Calculated properties

Crystal	Space group	Theory	Valence spin splitting [meV]	Valence spin splitting coefficient α [eV Å]	Conduction spin splitting [meV]	Conduction spin splitting coefficient α [eV Å]
monoclinic C7H12CuN5S3	P21/m	r2SCAN+SOC	0.00	0.00	0.00	0.00